{"compound": "RhZr₇Ge₈O₃₂", "space_group": "I-4", "method": "DFT (r2SCAN)", "volumetric mass density [g/cm³]": 6.07, "crystal binding energy relative to isolated atoms [eV per atom]": 6.03}
{"compound": "Zr₈Pd₃Ag", "space_group": "P4/mmm", "method": "DFT (r2SCAN)", "volumetric mass density [g/cm³]": 7.87, "energy relative to the most stable decomposition products [meV per atom]": 0, "crystal binding energy relative to isolated atoms [eV per atom]": 5.45, "density of states at the Fermi energy [per eV per atom]": 0.56}
{"compound": "wallisite (TlPbCuAs₂S₅)", "method": "DFT (r2SCAN)", "volumetric mass density [g/cm³]": 5.40, "energy relative to the most stable decomposition products [meV per atom]": 14, "crystal binding energy relative to isolated atoms [eV per atom]": 3.28, "measured": "density 5.71 g/cm³ (wallisite)"}
{"compound": "scheelite-type rubidium perrhenate", "method": "r²SCAN+rVV10", "volumetric mass density [g/cm³]": 5.15, "energy relative to the most stable decomposition products [meV per atom]": -171, "crystal binding energy relative to isolated atoms [eV per atom]": 5.43, "measured": "density 4.99 g/cm³ (H0_4)"}
{"compound": "MgAg₃In₃", "space_group": "R-3", "method": "DFT (r2SCAN)", "volumetric mass density [g/cm³]": 7.40, "energy relative to the most stable decomposition products [meV per atom]": 26, "crystal binding energy relative to isolated atoms [eV per atom]": 2.59, "density of states at the Fermi energy [per eV per atom]": 0.24}
{"compound": "Ba₂LaRuO₆", "space_group": "C2/m", "method": "SCAN", "volumetric mass density [g/cm³]": 6.51}
{"compound": "CsHgSbSe3", "space_group": "Cmc21", "method": "r²SCAN+rVV10", "volumetric mass density [g/cm³]": 6.03, "energy relative to the most stable decomposition products [meV per atom]": 31, "crystal binding energy relative to isolated atoms [eV per atom]": 2.68}
{"compound": "Zr₆CN", "space_group": "P-31c", "method": "DFT (LDA)", "volumetric mass density [g/cm³]": 6.73, "energy relative to the most stable decomposition products [meV per atom]": 84, "density of states at the Fermi energy [per eV per atom]": 0.86}
{"compound": "PmBr₃ (promethium(III) bromide)", "space_group": "P6₃/mmc", "method": "r²SCAN+rVV10", "volumetric mass density [g/cm³]": 4.13, "energy relative to the most stable decomposition products [meV per atom]": 137, "measured": "PmBr3 (PuBr3 type, Cmcm): density 5.38 g/cm³"}
{"compound": "BaZnP₂O₇ (barium zinc pyrophosphate)", "space_group": "P-1", "method": "r²SCAN+rVV10", "volumetric mass density [g/cm³]": 4.44, "energy relative to the most stable decomposition products [meV per atom]": -29, "crystal binding energy relative to isolated atoms [eV per atom]": 5.49}
{"compound": "LaCu₆Si₂", "space_group": "P4/mmm", "method": "DFT (r2SCAN)", "volumetric mass density [g/cm³]": 7.28, "energy relative to the most stable decomposition products [meV per atom]": 47, "crystal binding energy relative to isolated atoms [eV per atom]": 4.37, "density of states at the Fermi energy [per eV per atom]": 0.37}
{"compound": "monoclinic Sr₂CaWO₆", "method": "r²SCAN+rVV10", "volumetric mass density [g/cm³]": 5.99, "energy relative to the most stable decomposition products [meV per atom]": -42, "crystal binding energy relative to isolated atoms [eV per atom]": 6.27}
{"compound": "CdTiNb2O8", "space_group": "P2", "method": "DFT (r2SCAN)", "volumetric mass density [g/cm³]": 5.58, "energy relative to the most stable decomposition products [meV per atom]": 38, "crystal binding energy relative to isolated atoms [eV per atom]": 6.19}
{"compound": "PbLaSe₃", "space_group": "P2₁/c", "method": "r²SCAN+rVV10", "volumetric mass density [g/cm³]": 6.49, "energy relative to the most stable decomposition products [meV per atom]": 247, "crystal binding energy relative to isolated atoms [eV per atom]": 4.32, "density of states at the Fermi energy [per eV per atom]": 0.38}
{"compound": "paraelectric lithium niobate", "space_group": "R-3c", "method": "DFT (r2SCAN)", "volumetric mass density [g/cm³]": 4.62, "energy relative to the most stable decomposition products [meV per atom]": 32, "crystal binding energy relative to isolated atoms [eV per atom]": 6.07, "measured": "LiNbO3 (R3c): density 4.63 g/cm³ (single crystal)"}
{"compound": "SrGdBi", "space_group": "I4/mmm", "method": "DFT (PBEsol)", "volumetric mass density [g/cm³]": 7.51, "energy relative to the most stable decomposition products [meV per atom]": 14, "density of states at the Fermi energy [per eV per atom]": 0.93}
{"compound": "Nb2B3", "space_group": "Cmcm", "method": "DFT (r2SCAN)", "volumetric mass density [g/cm³]": 7.19, "energy relative to the most stable decomposition products [meV per atom]": -7, "crystal binding energy relative to isolated atoms [eV per atom]": 7.11, "density of states at the Fermi energy [per eV per atom]": 0.27}
{"compound": "TiGe8As7Te20", "space_group": "P1", "method": "r²SCAN+rVV10", "volumetric mass density [g/cm³]": 6.21, "energy relative to the most stable decomposition products [meV per atom]": 42, "crystal binding energy relative to isolated atoms [eV per atom]": 3.09}
{"compound": "GeTeS", "space_group": "P2₁/c", "method": "r²SCAN+rVV10", "volumetric mass density [g/cm³]": 4.32, "energy relative to the most stable decomposition products [meV per atom]": 42, "crystal binding energy relative to isolated atoms [eV per atom]": 3.39, "measured": "GeTeS (β): density 4.7 g/cm³ (phase obtained by shock compression)"}
{"compound": "Li₃CrO₄ (lithium chromate(V))", "space_group": "Pmn2₁", "method": "r²SCAN+U", "volumetric mass density [g/cm³]": 2.73, "energy relative to the most stable decomposition products [meV per atom]": -39}
{"compound": "Pd₂Pt", "space_group": "P-3m1", "method": "DFT (r2SCAN)", "volumetric mass density [g/cm³]": 14.99, "energy relative to the most stable decomposition products [meV per atom]": 9, "crystal binding energy relative to isolated atoms [eV per atom]": 4.65, "density of states at the Fermi energy [per eV per atom]": 1.50}
{"compound": "ordered Sr₀.₉₃₇₅Ca₀.₀₆₂₅Sc₂O₄", "space_group": "Fmm2", "method": "DFT (r2SCAN)", "volumetric mass density [g/cm³]": 4.52, "energy relative to the most stable decomposition products [meV per atom]": 32, "crystal binding energy relative to isolated atoms [eV per atom]": 6.65}
{"compound": "Bi₃SbTe₆", "space_group": "R3m", "method": "r²SCAN+D4", "volumetric mass density [g/cm³]": 7.21, "energy relative to the most stable decomposition products [meV per atom]": 1}
{"compound": "La₁₆NiSi₁₁", "space_group": "P-4", "method": "DFT (r2SCAN)", "volumetric mass density [g/cm³]": 5.33, "energy relative to the most stable decomposition products [meV per atom]": 29, "crystal binding energy relative to isolated atoms [eV per atom]": 4.94, "density of states at the Fermi energy [per eV per atom]": 0.28}